{"formula": "CsCl-type CoFe", "case": "(110) slab, 7.9 Å thick layer", "xc": "GGA-PBE", "E_vac − E_F [eV]": 4.57}
{"formula": "SnHf3O8", "sg": "No. 71", "case": "(001) slab, 10.2 Å thick layer", "xc": "GGA-PBE", "ionization potential [eV]": 7.07}
{"formula": "rhombohedral bismuth ferrite", "sg": "No. 161", "case": "V_{Bi}^{0}, supercell size: 30 atoms", "xc": "GGA-PBE", "total magnetization of the cell [μB]": 1, "maximum spin magnetic moment on a single atom [μB]": 3.436}
{"formula": "Hg2Zn3S4Se", "sg": "R3m", "xc": "Stillinger-Weber (force field)", "remark": "without LO-TO splitting", "highest phonon wavenumber at q = 0 (without LO–TO splitting) [cm⁻¹]": 450}
{"formula": "MnGe", "sg": "P213", "case": "(001) surface, 7.1 Å film", "xc": "DFT-LDA", "density of states N(E) averaged over approximately E_F ± 0.2 eV [states/eV per atom]": 0.860, "electron spin polarization in an energy window around E_F [%]": -0.19, "maximum spin magnetic moment on a single atom [μB]": 2.851}
{"formula": "Tl3As5O9", "sg": "No. 157", "xc": "rev-vdW-DF2", "a-axis length [Å]": 8.405, "lattice parameter c [Å]": 5.423, "D_calc [g/cm³]": 5.665, "mean NN distance [Å]": 1.942, "average layer-to-layer distance [Å]": 5.423}
{"formula": "GaAl5N6", "sg": "No. 8", "case": "V_{Al}^{0} (site 5 of 5), supercell size: 36 atoms", "xc": "GGA-PBE", "total magnetization of the cell [μB]": 3, "maximum spin magnetic moment on a single atom [μB]": 0.543}
{"formula": "HfZrSi2O8", "sg": "No. 119", "xc": "GGA-PBEsol", "ΔE_f [eV atom⁻¹]": -3.29}